compound  method  remark  valence band lineup (AgGaSe2 measured from AlInP2) [eV]  conduction band lineup (AgGaSe2 measured from AlInP2) [eV]
tetragonal AgGaSe2(110)/tetragonal AlInP2(100) [zincblende (110)] interface, fit 2  HSE06  this method missed its lab check  0.03  -0.76